Calculated properties

We ran PBEsol + Landauer transport on N at the (10-12)[1-210] symmetric tilt grain boundary in hcp Ru (interstitial, 2.92 solute atoms per nm²) (remark: the same calculation in r2SCAN missed its lab check on pure metals' clean boundaries; may not be converged) and found that its excess specific resistance relative to the clean boundary is -0.016 fΩ m², its area-specific resistance is 0.528 fΩ m², its mean electron reflection probability is 47.7 % and its areal Landauer conductance is 0.9041 ×10¹⁵ S/m².

When RuAl (CsCl structure) Σ3 (112)[1-10] STGB containing Zn substituted for Al (solute coverage of 4.59 nm⁻²) is calculated with r2SCAN + Landauer transport (remark: this method missed its lab check on pure metals' clean boundaries; may not be converged), the excess specific resistance relative to the clean boundary is 0.102 fΩ m², the area-specific resistance is 0.758 fΩ m², the mean electron reflection probability is 50.9 % and the areal Landauer conductance is 0.6716 ×10¹⁵ S/m².

We ran r2SCAN + Landauer transport on the phosphorus-containing Σ = 3 (111)[1-10] symmetrical tilt (coherent twin) boundary in face-centred cubic Cu (replacing Cu, 1.51 solute atoms per nm²) (remark: this method missed its lab check on pure metals' clean boundaries; the solute hardly binds there; the solute's site lies off the boundary plane; may not be converged) and found that its excess specific resistance relative to the clean boundary is 0.132 fΩ m², its area-specific resistance is 0.157 fΩ m², its mean electron reflection probability is 14.9 % and its areal Landauer conductance is 0.9490 ×10¹⁵ S/m².

When O at the Σ19 (116)[1-10] symmetric tilt grain boundary in bcc Mo (interstitial, 3.27 solute atoms per nm²) is calculated with r2SCAN + Landauer transport (remark: this method missed its lab check on pure metals' clean boundaries; may not be converged), the excess specific resistance relative to the clean boundary is 0.181 fΩ m², the area-specific resistance is 1.03 fΩ m², the mean electron reflection probability is 56.1 % and the areal Landauer conductance is 0.5441 ×10¹⁵ S/m².

When NiAl (CsCl structure) Σ3 (112)[1-10] STGB containing Cu substituted for Al (solute coverage of 1.24 nm⁻²) is calculated with r2SCAN + Landauer transport (remark: this method missed its lab check on pure metals' clean boundaries; may not be converged), the excess specific resistance relative to the clean boundary is 0.020 fΩ m², the area-specific resistance is 0.311 fΩ m², the mean electron reflection probability is 24.5 % and the areal Landauer conductance is 0.7900 ×10¹⁵ S/m².

When N at the Σ7 (321)[-111] symmetric tilt grain boundary in fcc Rh (interstitial, 3.7 solute atoms per nm²) is calculated with LAK + Landauer transport (remark: the same calculation in r2SCAN missed its lab check on pure metals' clean boundaries; may not be converged), the excess specific resistance relative to the clean boundary is 0.012 fΩ m², the area-specific resistance is 0.507 fΩ m², the mean electron reflection probability is 54.1 % and the areal Landauer conductance is 1.067 ×10¹⁵ S/m².

When C at the Σ7 (321)[-111] symmetric tilt grain boundary in bcc W (interstitial, 1.06 solute atoms per nm²) is calculated with PBEsol + Landauer transport (remark: the same calculation in r2SCAN missed its lab check on pure metals' clean boundaries; may not be converged), the excess specific resistance relative to the clean boundary is 0 fΩ m², the area-specific resistance is 1.10 fΩ m², the mean electron reflection probability is 50.1 % and the areal Landauer conductance is 0.4556 ×10¹⁵ S/m².

When Al at the Σ5 (210)[001] symmetric tilt grain boundary in fcc Ir (substituting for Ir, 6.05 solute atoms per nm²) is calculated with LAK + Landauer transport (remark: the same calculation in r2SCAN missed its lab check on pure metals' clean boundaries; may not be converged), the excess specific resistance relative to the clean boundary is 0.664 fΩ m², the area-specific resistance is 1.15 fΩ m², the mean electron reflection probability is 69.9 % and the areal Landauer conductance is 0.6084 ×10¹⁵ S/m².